When Bi1 La1 O4 in C2/c (temperature: 300) is calculated with hybrid DFT (HSE06), the phonon thermal conductivity along c at 300 K from Boltzmann transport calculations with the HSE06 hybrid functional is 2.69 W/(m·K).

When Ba1 O6 Rh2 Sn1 in Cmcm (temperature: 300) is calculated with hybrid DFT (HSE06), the phonon thermal conductivity along c at 300 K from Boltzmann transport calculations with the HSE06 hybrid functional is 3.33 W/(m·K).

We ran hybrid DFT (HSE06) on Al3 As3 Ge2 in R3m (temperature: 300) and found that its phonon thermal conductivity along c at 300 K from Boltzmann transport calculations with the HSE06 hybrid functional is 37.61 W/(m·K).

When As6 Bi3 Ge2 Na1 O24 in P-3 (temperature: 300) is calculated with hybrid DFT (HSE06), the phonon thermal conductivity along c at 300 K from Boltzmann transport calculations with the HSE06 hybrid functional is 1.09 W/(m·K).

We ran hybrid DFT (HSE06) on CsCuPTe2Se in P21/c (temperature: 300) and found that its phonon thermal conductivity along c at 300 K from Boltzmann transport calculations with the HSE06 hybrid functional is 0.39 W/(m·K).

We ran hybrid DFT (HSE06) on chalcopyrite ZnGeAs2 (temperature: 300) and found that its phonon thermal conductivity along c at 300 K from Boltzmann transport calculations with the HSE06 hybrid functional is 20.06 W/(m·K). Experimentally, it has a thermal conductivity of 0.114 W/(cm K) (chalcopyrite).

When Cd2 Cu1 S2 Sb2 Se4 Tl1 in I-42m (temperature: 300) is calculated with hybrid DFT (HSE06), the phonon thermal conductivity along c at 300 K from Boltzmann transport calculations with the HSE06 hybrid functional is 0.31 W/(m·K).

When Ba1 Br4 Zn1 in Pnna (temperature: 300) is calculated with hybrid DFT (HSE06), the phonon thermal conductivity along c at 300 K from Boltzmann transport calculations with the HSE06 hybrid functional is 0.32 W/(m·K).

We ran hybrid DFT (HSE06) on Dy3O4F in R-3m (temperature: 300) and found that its phonon thermal conductivity along c at 300 K from Boltzmann transport calculations with the HSE06 hybrid functional is 2.16 W/(m·K).

When delafossite CuScO2 in R-3m (temperature: 300) is calculated with hybrid DFT (HSE06), the phonon thermal conductivity along c at 300 K from Boltzmann transport calculations with the HSE06 hybrid functional is 47.25 W/(m·K).

We ran hybrid DFT (HSE06) on calcium-ferrite-type CaCo2O4 (temperature: 300) and found that its phonon thermal conductivity along c at 300 K from Boltzmann transport calculations with the HSE06 hybrid functional is 19.24 W/(m·K).

When Co1 Ga1 O3 in C2/m (temperature: 300) is calculated with hybrid DFT (HSE06), the phonon thermal conductivity along c at 300 K from Boltzmann transport calculations with the HSE06 hybrid functional is 37.28 W/(m·K).